Computed values

tetragonal ordered Hg0.75Zn0.25Se (space group I-42m, No. 121) | PBEsol | single-crystal elastic constant C44: 25.15 GPa | ν_H: 0.358 | aggregate compressional wave velocity V_P: 3.202 km s⁻¹ | isotropic aggregate V_S: 1.507 km s⁻¹ | Debye temperature Θ_D from the average sound velocity: 168.2 K
hexagonal Al3RhY3Ge2 (space group P-62m, No. 189) | PET-OMat-S (machine-learned potential) | single-crystal elastic constant C44: 82.37 GPa | ν_H: 0.227 | aggregate compressional wave velocity V_P: 5.515 km s⁻¹ | isotropic aggregate V_S: 3.276 km s⁻¹ | Debye temperature Θ_D from the average sound velocity: 398.7 K
hexagonal LaKO2 (space group P63/mmc, No. 194) | MACE-MPA-0 (machine-learned potential) | single-crystal elastic constant C44: 17.06 GPa | ν_H: 0.277 | aggregate compressional wave velocity V_P: 4.857 km s⁻¹ | isotropic aggregate V_S: 2.699 km s⁻¹ | Debye temperature Θ_D from the average sound velocity: 334.4 K
Lu2Ni2GeSi (space group P-6m2) | PET-OMat-S (machine-learned potential) | single-crystal elastic constant C44: 66.53 GPa | ν_H: 0.275 | aggregate compressional wave velocity V_P: 4.379 km s⁻¹ | isotropic aggregate V_S: 2.439 km s⁻¹ | Debye temperature Θ_D from the average sound velocity: 315.1 K